Compound; Space group; Case; Method; Result
Ag2ZnSiTe4; I-42m; -; r2SCAN+rVV10; bulk modulus B_0 50 GPa
ordered SnTe0.25Se1.75; R3m; temperature: 900, bands: hse06; Boltzmann transport with scattering in proportion to the density of states (r2SCAN's bands fitted to HSE06's, with spin-orbit coupling); thermoelectric power of the undoped compound at 900 K, with relaxation time inversely proportional to the density of states -307 μV K⁻¹